DFT results

HSE06 ΔSCF on r2SCAN geometries gives Sb replacing Ga (SbGa) in zinc blende GaAs (F-43m, No. 216) (charge +2, atom: As with 3 Ga at 2.50 Å and 1 Sb at 2.62 Å, 2.6 Å from the defect) (remark: such values missed their lab check; one k-point can split like atoms by about 0.3 eV) an EB(As 3d) − EB(As 3d, perfect crystal) of 1.05 eV.
r2SCAN on r2SCAN+rVV10 geometries gives the reaction Si-N + H2O → Si-OH + H-N of one molecule with one Si-N bond in a-Hf2Si2O5N2 (attack at Si bearing 2 O and 2 N, one 1.69 Å bond chosen as representative, leaving N attached to 3 Si with its other bonds 120° and 151° from it) (remark: not checked against measurements; a learned potential made the glass; other bonds change too; the search is unsure in glasses with a metal) an encounter complex energy relative to the infinitely separated molecule and glass of -1.28 eV.
HSE06-D3//r2SCAN+rVV10 gives NF3 adsorbed on Ge(100)-(2×1), with one H on each dimer atom (coverage 0.78 per nm², intact) (remark: not checked against measurements; at best metastable, as a reacted form is lower in r2SCAN+rVV10) an E_ads (negative for stable adsorption) of -0.12 eV.
PBEsol on r2SCAN+rVV10 geometries predicts that a free-standing (010) film of 6 cation layers cut from monoclinic (P21/c) Hf0.5Zr0.5O2 (Hf and Zr in alternate planes, at -3% biaxial strain, bare) (remark: not checked against measurements) has a surface energy σ (mean of both faces, relative to the equally strained crystal) of 1.4 J/m^2, an energy difference ΔE relative to the undeformed monoclinic (P21/c) bulk crystal of 412.4 meV per cation, an energy of the corresponding bulk at the same strain with respect to unstrained monoclinic (P21/c) bulk of 48.6 meV per cation and an abs(E_vac(top face) − E_vac(bottom face)) of 0.04 eV.
rev-vdW-DF2 predicts that the Al-terminated Al3Ti(110) surface with one Al atom at 4.0 Å depth replaced by F (remark: this method missed its lab check on pure metals) has a substitution energy of F for Al (F referenced to gas-phase HF minus ½ H2, Al to solid Al) of 1.55 eV.
r²SCAN predicts that an interstitial Si atom (Si_{i}) in cubic ZnSe (remark: the guest may have taken a host atom's site) has a Bader charge of the Si atom in charge state +4 of 2.16 e.
PBEsol ΔSCF on r2SCAN+rVV10 geometries predicts that a surface Hf atom (bonded to 6 O, and to F of the adsorbate; 1.5 Å below the adsorbate-free surface's top heavy atom; one of 3 alike) beside the adsorbed product of the step O-H* + WF6 → O-WF5* + HF on hydroxylated (-111) face of monoclinic-phase HfO2 bearing 2.3 terminal and 2.3 bridging OH groups per square nanometer (0.76 nm⁻² coverage) (remark: its lab check passed, but had no case like this; its calibration, in a metal, may not carry over; the product may have lower forms; less sure for a transition metal in a compound) has a Hf 4f7/2 core ionization energy (relative to the vacuum level of the surface with no adsorbate, calibrated using one experimental peak) of 21.25 eV.
LAK on r2SCAN geometries gives an O atom (bonded to 4 In; 2.98 Å from the defect) at an O vacancy (charge +2; the missing O was bonded to 3 In and 1 Zn; nearest metals Zn at 2.1 Å, In at 2.2 Å, In at 2.3 Å, In at 2.3 Å and Ga at 3.4 Å) in amorphous multicomponent oxide with In, Ga and Zn cations in a mole ratio of 10:1:1 (remark: such values missed their lab check; a learned potential made the glass) a ¹⁷O QCC (C_Q) of -1.76 MHz.